Computed values

monoclinic ZrSi₂O₆ [C2/c, no. 15] | r2SCAN | E_f: -3.23 eV per atom
hexagonal Zr₃C₂Sb [P6₃/mmc, no. 194] | r2SCAN | E_f: -0.95 eV per atom
ThFe2SiC [Cmcm], no spin | r²SCAN+rVV10 | E_f: -0.34 eV per atom
hexagonal Ti₁₆MnC₈As₇ [P-6m2, no. 187] | r2SCAN | E_f: -0.93 eV per atom